Computed values

VASP (PBEsol) run on 4H polytype of SiC containing 10^19.95 Al dopant atoms/cm³ after growth at 1200 °C in a 10^−1 bar hydrogen ambient with anion share 1 (remark: hydrogen from H2 or its compound with the anion, whichever gives it the lower chemical potential) finished: log10 of the p-type carrier density in 1/cm³ = 19.32, decimal logarithm of the compensation charge density in cm⁻³ = 15.16, dopant supersaturation = 0.274 eV
VASP (PBEsol with hybrid band edges) run on GaAs containing 10^18.5 Be atoms/cm³, grown at 900 °C and anion richness 0.5 (0 = anion-poor, 1 = anion-rich) finished: log10 of the p-type carrier density in 1/cm³ = 18.50, E_A − E_V = 0.0202 eV, solid solubility as log10(atoms/cm³) = 20.20
VASP (PBEsol with hybrid band edges) run on Si with 39% Ge, doped with 10^19.33 cm⁻³ Ga, grown at 650 °C finished: log10 of the p-type carrier density in 1/cm³ = 19.33, decimal logarithm of the compensation charge density in cm⁻³ = 12.25, dopant supersaturation = -0.0864 eV
VASP (PBEsol with hybrid band edges) run on SnS containing 10^20.22 K atoms/cm³, grown at 700 °C and anion richness 1 (0 = anion-poor, 1 = anion-rich) finished: log10 of the p-type carrier density in 1/cm³ = 20.24, decimal logarithm of the compensation charge density in cm⁻³ = 16.41
VASP (PBEsol with hybrid band edges) run on silicon grown at 400 °C under a hydrogen partial pressure of 10^−3.5 bar with aluminum and antimony concentrations of 10^16 and 10^18.1 cm⁻³ respectively finished: log10 of the p-type carrier density in 1/cm³ = 3.112, E_A − E_V = 0.0327 eV, solid solubility as log10(atoms/cm³) = 14.07, dopant supersaturation = 0.382 eV
VASP (PBEsol with hybrid band edges) run on niobium-doped WS2 containing 20 mol% MoS2, with a dopant concentration of 10^20.46 cm⁻³, grown at 1100 °C and anion share 0.92 finished: log10 of the p-type carrier density in 1/cm³ = 20.46, dopant supersaturation = -0.0798 eV
VASP (PBEsol with hybrid band edges) run on ZnTe grown in a hydrogen ambient (10^−1 bar, 825 °C, anion share 0.3) with P at a doping level of 10^20.2 cm⁻³ and given a post-growth anneal at 500 °C finished: log10 of the p-type carrier density in 1/cm³ = 20.07, solid solubility as log10(atoms/cm³) = 18.91, dopant supersaturation = 0.551 eV
Our DFT code (r2SCAN) run on crystal of silicon grown at 900 °C with gallium impurities at a density of 10^19.8 cm⁻³ finished: log10 of the p-type carrier density in 1/cm³ = 19.80, solid solubility as log10(atoms/cm³) = 20.09, dopant supersaturation = -0.132 eV
Our DFT code (r2SCAN) run on phosphorus-doped CdTe with a dopant concentration of 10^17.2 cm⁻³, grown at 1000 °C with anion share 0.25 and a hydrogen partial pressure of 10^0 bar finished: log10 of the p-type carrier density in 1/cm³ = 17.83, E_A − E_V = 0.0498 eV, dopant supersaturation = -1.10 eV
VASP (PBEsol) run on ZnTe containing 10^15.87 Li atoms/cm³, grown at 1000 °C and anion richness 0.95 (0 = anion-poor, 1 = anion-rich) finished: log10 of the p-type carrier density in 1/cm³ = 19.44, E_A − E_V = 0.0447 eV, dopant supersaturation = -1.45 eV
VASP (PBEsol with hybrid band edges) run on CuI, doped with 10^17 cm⁻³ S, grown at 350 °C with anion share 0.4 and 10^0 bar of hydrogen (remark: hydrogen from H2 or its compound with the anion, whichever gives it the lower chemical potential) finished: log10 of the p-type carrier density in 1/cm³ = 18.59, decimal logarithm of the compensation charge density in cm⁻³ = 18.44, solid solubility as log10(atoms/cm³) = 17.24, dopant supersaturation = -0.0150 eV
HSE (25% exact exchange in Si, 33% in Ge) defect energies with mass action run on gallium-doped Ge–50% Si alloy grown at 900 °C with a dopant concentration of 10^19.6 cm⁻³ finished: log10 of the p-type carrier density in 1/cm³ = 19.60, dopant supersaturation = -0.348 eV